HSE06 at r2SCAN's lattice gives a carbon-for-arsenic substitution adjacent to a silicon-for-aluminum substitution (CAs–SiAl) in zinc-blende AlAs (F-43m) (charge state 0, C_3v symmetry) (remark: further local modes may be missing) a bond length C-Si (at the defect, 64-site cell, one k-point) of 1.913 Å.